Computed values

Task: estimate the DFT (PBEsol) result for thortveitite (Sc2Si2O7) (C2/m).
Answer: average Sc-site bond length (6 nearest neighbors) 2.114 Å

Q: What does mBJ give for tin cadmium oxide (SnCdO2) (P4mm)?
A: The CBM effective mass is 0.42 m_0.

Task: estimate the DFT (PBE) result for Hg3Zn2Se2Te3 (R3m) (ε_[11-20] = +2.4%, uniaxial).
Answer: average volume per atom 32 Å3/atom

Q: What does r2SCAN meta-GGA give for the Rh-Co compound RhCo (R-3m) ((0001) in-plane biaxial strain of +3%)?
A: The theoretical band-gap energy is 0.0 eV.

Q: What does rev-vdW-DF2 give for Sn4AsF4Cl (Cm)?
A: The unit-cell edge length a is 9.526 Å, the unit-cell edge length b is 7.695 Å, the cell length c is 5.804 Å, the density ρ is 5.178 g cm⁻³, the mean nearest-neighbour (NN) spacing is 2.333 Å and the angle β between the conventional lattice vectors a and c is 94.58 °.

Task: estimate the Tersoff (force field) result for SiGe7 (P-43m) ((110) in-plane biaxial strain of +1%).
Answer: strain energy per atom 2.455 meV per atom and mean biaxial stress (tension positive) 1.736 GPa

Task: estimate the DFT (PBE) result for lanthanum tungsten oxide (La2WO6) (R-3).
Answer: unit-cell edge length a 6.417 Å, cell length c 15.59 Å, density ρ 4.997 g cm⁻³ and mean nearest-neighbour (NN) spacing 2.027 Å

Q: What does DFT (PBEsol) give for a 2D form of zirconium tin sulfide (ZrSnS4)?
A: The E_vac − E_VBM is 6.5 eV.

Task: estimate the mBJ result for indium gallium aluminum antimonide (InGaAlSb3) (P3m1).
Answer: hole effective mass (harmonic mean over directions) 0.131 m_0

Task: estimate the DFT (PBE) result for NbW3CrN5 (P3m1).
Answer: unit-cell edge length a 2.872 Å, cell length c 14.14 Å, density ρ 12.59 g cm⁻³, mean nearest-neighbour (NN) spacing 2.160 Å, distance from tungsten to the closest atom in its first coordination shell 2.152 Å and d_max from W to its first coordination shell 2.224 Å

Q: What does GW (G0W0 from PBE) give for SiGe3 (P3m1) ((0001) in-plane biaxial strain of +1.5%)?
A: The theoretical min. direct gap is 0.523 eV.

Task: estimate the DFT (PBEsol) result for scandium indium nitride (Sc3In2N5) (R-3m) ((0001) in-plane biaxial strain of +1.2%).
Answer: average volume per atom 12 Å3/atom